HSE06 gives the Mn_{Ga} defect in GaN (gallium mononitride) (q = +2, 2 unpaired spins) (remark: from a small supercell, whose images affect the defect strongly) a distance from Mn to N (the 4 nearest N) of 1.81 Å and a stretching force constant between Mn and N (the 4 nearest N) of 10.8 eV/Å².
LC-ωPBE-D3(BJ)/SMD//B3LYP-D4 gives H3PO4 etching of the B–N bond of B(NH2)(OH)–NHB(NH2)2 in water, a cluster representation of boron nitride (plus 3 explicit H2O, etchant conc. 1 M, proceeding associatively) (remark: this method missed its lab check; probably overstates the barrier, as another protonated group would leave first) a Gibbs energy barrier at 25 °C (largest rise from the reactants or any minimum reached first) of 54.3 kJ/mol and a log10 of the Eyring rate per bond in s⁻¹ (25 °C, 1 mol/L of etchant) of 3.3.